Calculated properties

We ran DFT (PBEsol) on LiC<sub>2</sub>S<sub>2</sub> (space group C2/m) (remark: doubtful) and found that its β angle of the conventional unit cell is 99.30 deg.